Simulation summary

At the r2SCAN meta-GGA level, SrPd$_2$Sn$_2$ (C2/m) shows a colour CIELAB (L*) of 80, a colour CIELAB (a*) of -3, a colour CIELAB (b*) of 17 and a colour CIELAB (C*) of 17. At the r2SCAN meta-GGA level, Nb8C3N2 (C2/m) shows a colour CIELAB (L*) of 77, a colour CIELAB (a*) of -1, a colour CIELAB (b*) of 1 and a colour CIELAB (C*) of 2.